Calculated properties

Crystal & Symmetry & Functional & Shear modulus [GPa] & Young's modulus [GPa] & Poisson ratio & Density [g/cm³] & Hydrostatic bulk modulus [GPa] & Universal anisotropy index \\
\hline
orthorhombic Y$_2$ZnTe & Cmcm & r2SCAN+rVV10 & 34.1 & 86.9 & 0.28 & 5.86 & 64.7 & 1.3 \\
HoMn6Sn6 & P6/mmm & r²SCAN & 49.8 & 119 & 0.19 & 8.02 & 63.7 & 0.11 \\
ThCr2Si2-type KNi$_2$Se$_2$ & - & r²SCAN & 25.3 & 63.8 & 0.26 & 5.18 & 43.2 & 0.35 \\
monoclinic CuScSeS & C2/m & r²SCAN & 34.4 & 88.3 & 0.29 & 4.65 & 67.0 & 0.70 \\
rhombohedral Ca$_3$Pd$_8$In & R3m & r²SCAN & 38.0 & 102 & 0.34 & 8.16 & 110 & 0.22 \\
Tb6IrI10 & P-1, #2 & r2SCAN+rVV10 & 14.5 & 35.6 & 0.23 & 6.41 & 21.4 & 0.47 \\
tetragonal Tl$_2$AgCuSe$_4$ & I$\bar{4}$ & r2SCAN+rVV10 & 14.5 & 39.8 & 0.38 & 6.91 & 53.8 & 1.3 \\
tetragonal HfPtAu & I4mm & r²SCAN & 72.7 & 194 & 0.33 & 17.8 & 191 & 1.1 \\
cubic CrCoRuAl & F$\bar{4}$3m & r²SCAN & 127 & 314 & 0.24 & 7.97 & 200 & 0.29 \\
tetragonal CaFeRhGe$_2$ & I$\bar{4}$m2 & r²SCAN & 50.7 & 130 & 0.28 & 6.53 & 100 & 0.12 \\
hexagonal Sr$_3$Ru(CN)$_3$ & P6$_3$/m & r²SCAN & 16.2 & 44.7 & 0.38 & 3.94 & 61.9 & 2.7 \\
CaGeN2 & Pna21 & r²SCAN & 54.0 & 139 & 0.28 & 4.31 & 78.7 & 3.9 \\
orthorhombic Ni$_6$ZnAl$_5$ & Cmmm & r²SCAN & 75.5 & 198 & 0.31 & 6.53 & 175 & 2.8 \\
MnTa3S6 & P6322 & r²SCAN & 55.4 & 135 & 0.22 & 7.16 & 74.3 & 0.87 \\
Ca3PtAl3Ge2 & P-62m & r²SCAN & 56.1 & 135 & 0.20 & 4.94 & 75.5 & 0.27 \\
orthorhombic MoRh$_2$Pt & Amm2 & r²SCAN & 116 & 308 & 0.32 & 14.3 & 292 & 0.12 \\
hexagonal MgCu$_5$ & P$\bar{6}$2m & r²SCAN & 42.5 & 113 & 0.34 & 7.59 & 113 & 0.31 \\
TaNb & Fd-3m & r²SCAN & 49.4 & 136 & 0.38 & 12.6 & 189 & 0.04 \\
monoclinic Ag$_2$Cr$_2$SiS$_6$ & C2/m & r²SCAN & 18.7 & 49.5 & 0.32 & 4.09 & 27.5 & 54 \\
orthorhombic Rh$_2$SiAs & Pmc2$_1$ & r²SCAN & 94.5 & 243 & 0.29 & 8.71 & 189 & 0.17 \\
triclinic C$_4$H$_{14}$Br$_4$N$_2$Pb & P$\bar{1}$ & r2SCAN+rVV10 & 7.5 & 20.0 & 0.33 & 3.17 & 18.7 & 0.77 \\
Zn3CrN4 & Pmn21 & r²SCAN & 68.8 & 182 & 0.32 & 5.60 & 169 & 0.14 \\
orthorhombic CaFe$_2$B$_6$ & Immm & r²SCAN & 163 & 386 & 0.18 & 4.49 & 201 & 0.33 \\
Y5Sn & Cmmm & r²SCAN & 28.4 & 70.5 & 0.24 & 5.14 & 45.1 & 0.55 \\
trigonal Cr$_4$Ga$_2$CN & P$\bar{3}$m1 & r²SCAN & 105 & 254 & 0.21 & 6.66 & 143 & 0.09 \\
BaRh2Cu & R-3m & r²SCAN & 32.3 & 85.6 & 0.33 & 7.44 & 76.7 & 6.1 \\
C15 HfFe$_2$ & Fd$\bar{3}$m & r²SCAN & 96.4 & 239 & 0.24 & 11.1 & 154 & 0.12 \\
AgZnAlF6 & P-31c & r²SCAN & 18.5 & 50.3 & 0.36 & 4.42 & 51.9 & 1.5 \\
monoclinic Sc$_4$Mg$_5$In & C2/m & r²SCAN & 32.2 & 80.2 & 0.25 & 3.04 & 52.7 & 3.8 \\
hexagonal UPtGa & P$\bar{6}$2m & r²SCAN & 50.7 & 134 & 0.32 & 14 & 123 & 0.22 \\
CaIn2F6 & C2/c & r²SCAN & 27.3 & 72.6 & 0.33 & 4.97 & 68.7 & 0.60 \\
tetragonal MgPd$_6$Bi & P4/mmm & r²SCAN & 43.2 & 118 & 0.36 & 11.2 & 145 & 1.5 \\